First-principles data

crystal  space group  system  theory  density of states within about 0.2 eV of the Fermi energy [states/eV per atom]
GaHfTi2  P4/mmm, no. 123  -  WC  0.889
Ag2As2BaSr  P-3m1, no. 164  at the lattice parameters of BaSrAg2P2  DFT-PBEsol  0.114